HSE gives SnGe14Si (space group P3m1) a calculated energy separation between the highest filled and lowest empty states of 0.039 eV.

HSE gives P_O (4-fold site) in LaSbO4 (lanthanum orthoantimonate) (space group C2/c) (site fraction 1/16) a calculated energy separation between the highest filled and lowest empty states of 1.382 eV, a net magnetic moment of the simulation cell (spin only) of 1 μB and a largest atomic spin magnetic moment of 0.458 μB.

GGA-PBEsol predicts that As_Te (site 5 of 5) in Cd4Hg2SeTe5 (space group P3m1) (site fraction 1/15) has a calculated energy separation between the highest filled and lowest empty states of 0.000 eV.

mBEEF gives In4GaP3Sb2 (space group F222) a calculated energy separation between the highest filled and lowest empty states of 0.173 eV.